Simulation summary

Compound & System & Method & Remark & Polarization switching barrier [meV per formula unit] \\
\hline
Y/Ta co-substituted Pca2₁ ZrO2 (Y on 6.25% of cation sites, Ta on 6.25% of cation sites) & zero external stress, one special quasi-random Zr28Y2Ta2O64 cell, domain-wall-free switching with interchange of the spacer and polar layers & r2SCAN+rVV10 & not checked against measurements; the band's highest image may be no saddle; another path to the same state is lower & 97.4 \\